Calculated properties

orthorhombic tungsten digermanide (WGe2) [Pnma], (001) surface plane, 12.8 Å film; DFT (PBEsol); work function Φ 4.15 eV
In2ZnBa5, (010) thin film, about 7 Å thick (on the ordered crystal's own axes); optB88-vdW; work function Φ 2.28 eV